monoclinic HfO₂(001) after amination, with bridge-bonded NH₂ at 3.8 nm⁻² and bridge-bonded OH at 3.8 nm⁻², surface Hf atom (bonded to 5 O and N, and to S of the adsorbate; 1.2 Å below the adsorbate-free surface's top heavy atom) beside intact adsorbed EtSH, coverage 0.95 × 10¹⁴ cm⁻²
functional: r²SCAN ΔSCF on r²SCAN+rVV10 geometries
remark: its lab check passed, but had no case like this; the surface is metastable, as it has a lower form; its calibration, in a metal, may not carry over; less sure for a transition metal in a compound
Hf 4f7/2 BE (vs. E_vac of the adsorbate-free surface, one-point calibration to experiment): 20.60 eV